First-principles data

VASP (PBEsol with hybrid band edges) gives the 4H polytype of SiC containing 10^18.8 Al dopant atoms/cm³ after growth at 1350 °C in a 10^−1 bar hydrogen ambient with anion share 0.6 (remark: hydrogen from H2 or its compound with the anion, whichever gives it the lower chemical potential) a log₁₀ of the valence-band hole concentration in cm⁻³ of 16.42, an acceptor ionization energy of 0.354 eV, a log₁₀ of the concentration of compensating charges in cm⁻³ of 15.9 and a chemical potential excess over saturation of -0.00694 eV.

Our DFT code (r²SCAN) predicts that SnSe, doped with 10^18.65 cm⁻³ Na, grown at 540 °C with anion share 1 has a log₁₀ of the valence-band hole concentration in cm⁻³ of 20.10, a log₁₀ of the concentration of compensating charges in cm⁻³ of 14.11, a log₁₀ of the solute saturation concentration in cm⁻³ of 20.44 and a chemical potential excess over saturation of -0.391 eV.

VASP (PBEsol) gives GaAs, doped with 10^17.8 cm⁻³ Mg, grown at 1000 °C with anion share 0.6 a log₁₀ of the valence-band hole concentration in cm⁻³ of 17.75, an acceptor ionization energy of 0.0202 eV, a log₁₀ of the solute saturation concentration in cm⁻³ of 19.99 and a chemical potential excess over saturation of -0.825 eV.

VASP (PBEsol) predicts that N-doped ZnTe (10^16.89 cm⁻³) grown at 1000 °C with an anion share of 0.31 has a log₁₀ of the valence-band hole concentration in cm⁻³ of 18.61, a log₁₀ of the concentration of compensating charges in cm⁻³ of 14.15 and a chemical potential excess over saturation of -0.343 eV.

VASP (PBEsol) gives Ga-doped Si (10^19.3 cm⁻³) grown at 1200 °C a log₁₀ of the valence-band hole concentration in cm⁻³ of 19.30, an acceptor ionization energy of 0.0362 eV, a log₁₀ of the concentration of compensating charges in cm⁻³ of 14.03, a log₁₀ of the solute saturation concentration in cm⁻³ of 20.35 and a chemical potential excess over saturation of -0.367 eV.

VASP (PBEsol with hybrid band edges) gives Na-doped SnO (10^17.2 cm⁻³) grown at 450 °C with an anion share of 1 a log₁₀ of the valence-band hole concentration in cm⁻³ of 17.19 and a chemical potential excess over saturation of -0.204 eV.

HSE06 defect energies in mass action gives Cd-doped InSe (10^17.5 cm⁻³) grown at 600 °C with an anion share of 0.6 a log₁₀ of the valence-band hole concentration in cm⁻³ of 16.63 and a log₁₀ of the concentration of compensating charges in cm⁻³ of 16.94.

VASP (PBEsol with hybrid band edges) predicts that Li-doped SnS (10^19.6 cm⁻³) grown at 450 °C with an anion share of 1 has a log₁₀ of the valence-band hole concentration in cm⁻³ of 19.61, a log₁₀ of the concentration of compensating charges in cm⁻³ of 14.81, a log₁₀ of the solute saturation concentration in cm⁻³ of 19.88 and a chemical potential excess over saturation of -0.0903 eV.

VASP (PBEsol) predicts that Si, doped with 10^15.3 cm⁻³ B, grown at 1100 °C has a log₁₀ of the valence-band hole concentration in cm⁻³ of 16.11, an acceptor ionization energy of 0.0263 eV and a chemical potential excess over saturation of -1.54 eV.

VASP (PBEsol) gives B-doped Si (10^18.7 cm⁻³) grown at 900 °C a log₁₀ of the valence-band hole concentration in cm⁻³ of 18.70 and a chemical potential excess over saturation of -0.257 eV.

VASP (PBEsol with hybrid band edges) gives AlAs:Cd,Te with 20% InAs ([Cd] = 10^19 cm⁻³, [Te] = 10^18.7 cm⁻³, growth temperature 900 °C, anion share 0.73) a log₁₀ of the valence-band hole concentration in cm⁻³ of 17.77, a log₁₀ of the solute saturation concentration in cm⁻³ of 19.01 and a chemical potential excess over saturation of -0.00321 eV.

HSE06 defect energies with mass action predicts that MoS2, doped with 10^19.2 cm⁻³ P and 10^16.6 cm⁻³ O, grown at 1100 °C with anion share 0.55 and 10^−4 bar of hydrogen, annealed at 600 °C (remark: hydrogen from H2 or its compound with the anion, whichever gives it the lower chemical potential) has a log₁₀ of the valence-band hole concentration in cm⁻³ of 17.75 and a chemical potential excess over saturation of 0.165 eV.

HSE (33% exact exchange) defect energies in mass action gives Be-doped GaAs (10^19.55 cm⁻³) grown at 900 °C with an anion share of 0.5 a log₁₀ of the valence-band hole concentration in cm⁻³ of 19.55, a log₁₀ of the concentration of compensating charges in cm⁻³ of 15.65, a log₁₀ of the solute saturation concentration in cm⁻³ of 20.14 and a chemical potential excess over saturation of -0.286 eV.

VASP (PBEsol) gives GaSe, doped with 10^15.3 cm⁻³ Cd, grown at 500 °C with anion share 1 a log₁₀ of the valence-band hole concentration in cm⁻³ of 15.29, an acceptor ionization energy of 0.0635 eV, a log₁₀ of the concentration of compensating charges in cm⁻³ of 13.68, a log₁₀ of the solute saturation concentration in cm⁻³ of 16.75 and a chemical potential excess over saturation of -0.229 eV.

VASP (PBEsol with hybrid band edges) gives WSe2, doped with 10^20.25 cm⁻³ Nb, grown at 600 °C with anion share 0.15 a log₁₀ of the valence-band hole concentration in cm⁻³ of 19.90, an acceptor ionization energy of 0.139 eV and a chemical potential excess over saturation of -0.0152 eV.

Our DFT code (r²SCAN) predicts that GaSb incorporating 45% GaAs and 10^20 zinc atoms per cm³, grown at 700 °C with anion share 0.5 under a hydrogen pressure of 10^−1 bar and subsequently heat-treated at 450 °C has a log₁₀ of the valence-band hole concentration in cm⁻³ of 20.00, a log₁₀ of the concentration of compensating charges in cm⁻³ of 13.17 and a chemical potential excess over saturation of -0.391 eV.

VASP (PBEsol with hybrid band edges) predicts that Be-doped BAs (10^19 cm⁻³) grown at 900 °C with an anion share of 1 has a log₁₀ of the valence-band hole concentration in cm⁻³ of 19.00, a log₁₀ of the solute saturation concentration in cm⁻³ of 19.22 and a chemical potential excess over saturation of -0.105 eV.

VASP (PBEsol with hybrid band edges) gives Ge, doped with 10^19.4 cm⁻³ Ga, grown at 400 °C a log₁₀ of the valence-band hole concentration in cm⁻³ of 19.40, an acceptor ionization energy of 0.00817 eV and a chemical potential excess over saturation of -0.269 eV.

VASP (PBEsol with hybrid band edges) predicts that Ta-doped WS2 (10^19.7 cm⁻³) grown at 800 °C with an anion share of 0.7 has a log₁₀ of the valence-band hole concentration in cm⁻³ of 18.38, an acceptor ionization energy of 0.203 eV, a log₁₀ of the solute saturation concentration in cm⁻³ of 20.50 and a chemical potential excess over saturation of -0.461 eV.

Our DFT code (r²SCAN) gives zinc-doped GaAs with a dopant concentration of 10^19.3 cm⁻³, annealed at 400 °C after growth at 600 °C, an anion share of 0.2 and a hydrogen partial pressure of 10^−1 bar a log₁₀ of the valence-band hole concentration in cm⁻³ of 19.30 and a chemical potential excess over saturation of -0.208 eV.

HSE (33% exact exchange) defect energies in mass action predicts that 20% CuBr-alloyed CuI:Li (N_Li = 10^16.5 cm⁻³, T_growth = 280 °C, anion share = 1) has a log₁₀ of the valence-band hole concentration in cm⁻³ of 20.61 and a log₁₀ of the concentration of compensating charges in cm⁻³ of 12.23.

Our DFT code (r²SCAN) predicts that zinc-doped GaSb with a dopant concentration of 10^20.53 cm⁻³, grown at 700 °C with anion share 0.5 and a hydrogen partial pressure of 10^0 bar has a log₁₀ of the valence-band hole concentration in cm⁻³ of 20.53.

Our DFT code (r²SCAN) predicts that Be-doped BP (10^18.63 cm⁻³) grown at 1100 °C with an anion share of 1 has a log₁₀ of the valence-band hole concentration in cm⁻³ of 18.40, an acceptor ionization energy of 0.0727 eV, a log₁₀ of the solute saturation concentration in cm⁻³ of 18.22 and a chemical potential excess over saturation of 0.141 eV.

VASP (PBEsol with hybrid band edges) predicts that a 4H-SiC crystal grown in hydrogen (10^−1 bar, 1700 °C, anion share 1) with Al incorporated at 10^17 cm⁻³ and then heat-treated at 1200 °C (remark: hydrogen from H2 or its compound with the anion, whichever gives it the lower chemical potential) has a log₁₀ of the valence-band hole concentration in cm⁻³ of 15.26, a log₁₀ of the concentration of compensating charges in cm⁻³ of 12.89 and a chemical potential excess over saturation of -1.66 eV.